Calculated properties

r²SCAN predicts that Y6Cu2Au (Immm) has a resistivity times mean free path along worst axis of 44.3 ×10⁻¹⁶ Ω m².

r²SCAN predicts that Y3Mg3Rh2Cu (P-62m) has a resistivity times mean free path along worst axis of 28.6 ×10⁻¹⁶ Ω m².

r²SCAN predicts that CuNbSe2 (P6_3mc) has a resistivity times mean free path along worst axis of 685 ×10⁻¹⁶ Ω m².

r²SCAN gives ZrTaPd14 (P4/mmm) a resistivity times mean free path along worst axis of 15.2 ×10⁻¹⁶ Ω m².

r²SCAN predicts that VRhPdZn (P4mm) has a resistivity times mean free path along worst axis of 21.9 ×10⁻¹⁶ Ω m².

r²SCAN gives D88 Zr5Si3 a resistivity times mean free path along worst axis of 32.5 ×10⁻¹⁶ Ω m².

r²SCAN gives Cu5ZnAl (Cmcm) a resistivity times mean free path along worst axis of 10.8 ×10⁻¹⁶ Ω m².

r²SCAN gives Mg5HfPt6 (Cmmm) a resistivity times mean free path along worst axis of 32.8 ×10⁻¹⁶ Ω m².

r²SCAN gives LaMn2Si3 (Cmcm) a resistivity times mean free path along worst axis of 58.3 ×10⁻¹⁶ Ω m².

r²SCAN predicts that MnSn3 (Cmce) has a resistivity times mean free path along worst axis of 22.3 ×10⁻¹⁶ Ω m².

r²SCAN predicts that LaMgIrSi2 (I-4m2) has a resistivity times mean free path along worst axis of 23.2 ×10⁻¹⁶ Ω m².

r²SCAN predicts that Zr2V3Co (R-3m) has a resistivity times mean free path along worst axis of 23.7 ×10⁻¹⁶ Ω m².

r²SCAN gives Ba2Zr2O5 (P4/mmm) a resistivity times mean free path along worst axis of 262 ×10⁻¹⁶ Ω m².

r²SCAN predicts that Pt7SnSi2 (I4/mmm) has a resistivity times mean free path along worst axis of 18.9 ×10⁻¹⁶ Ω m².

r²SCAN predicts that La2Ir4SbAs3 (P-4m2) has a resistivity times mean free path along worst axis of 25.9 ×10⁻¹⁶ Ω m².

r²SCAN gives ZrNbAlC (P6_3mc) a resistivity times mean free path along worst axis of 20.7 ×10⁻¹⁶ Ω m².